First-principles data

GdCo12Cu in Fm-3c | PBE+U | formation energy: -0.01 eV/atom
Cl1 Cs1 I1 K1 in R3m, no. 160 | DFT (LDA) | formation energy: -1.95 eV/atom
C2 Ga1 Mn6 Pb1 in P4/mmm, no. 123 | DFT (PBE) | formation energy: 0.01 eV/atom
Ba1 Cs2 S4 Ti1 in P-3m1, no. 164 | PET-OMat-S (machine-learned potential) | formation energy: -1.16 eV/atom
Nb2 P3 Ta1 in Fdd2, no. 43 | DFT (PBEsol) (remark: doubtful: it includes the strain energy of another functional's geometry) | formation energy: -1.08 eV/atom
Hf1 N3 Ti1 Zr1 in P3m1, no. 156 | DFT (PBE) (remark: doubtful: it includes the strain energy of another functional's geometry) | formation energy: -1.91 eV/atom
Ca2 Na1 O10 V3 in P4/mmm, no. 123 | DFT (PBE) | formation energy: -2.47 eV/atom
Hf1 N3 Ru2 in P-3m1, no. 164 | DFT (PBEsol) (remark: doubtful) | formation energy: -0.29 eV/atom
Ba1 Nb1 O6 Sn1 Zr1 in F-43m, no. 216 | DFT (PBEsol) | formation energy: -2.67 eV/atom
CdSr3F8 in C2/m | PW91 (remark: doubtful: it includes the strain energy of another functional's geometry) | formation energy: -3.50 eV/atom
Al2 O6 Pb1 Zr1 in R32, no. 155 | SevenNet-0 (machine-learned potential) | formation energy: -2.56 eV/atom
Pb2CGe in P3m1 | r²SCAN+D3(BJ) | formation energy: 1.00 eV/atom
Ag2 Ca1 O2 in C2/c, no. 15 | revPBE | formation energy: -1.20 eV/atom
MgZnIn4N4F4 in F-43m | DFT (PBE) | formation energy: -0.79 eV/atom
La2ScTiO6 in Pm | WC (remark: doubtful: it includes the strain energy of another functional's geometry) | formation energy: -3.45 eV/atom
Nb1 Si2 W1 in Pmc21, no. 26 | SevenNet-0 (machine-learned potential) | formation energy: -0.43 eV/atom
In1 O6 Pb2 V1 in Pmm2, no. 25 | DFT (r2SCAN) (remark: doubtful: it includes the strain energy of another functional's geometry) | formation energy: -1.89 eV/atom
Ag3 Au3 Sn2 in R3m, no. 160 | SevenNet-l3i5 (machine-learned potential) | formation energy: -0.04 eV/atom
SnSiO4 in P21 | rSCAN | formation energy: -2.24 eV/atom
Ba3Zr3In2C2 in P-4m2 | DFT (r2SCAN) | formation energy: 0.00 eV/atom
Cr1 F1 O3 Se1 in P21/c, no. 14 | PBE+U | formation energy: -1.97 eV/atom
Ca5 Ni2 Zn1 in I4/mcm, no. 140 | DFT (PBE) | formation energy: -0.16 eV/atom
Al2 P1 Sb1 in P-4m2, no. 115 | DFT (PBEsol) | formation energy: -0.28 eV/atom
Ni5Au8Ag2 in Pnnm | DFT (PBE) | formation energy: 0.09 eV/atom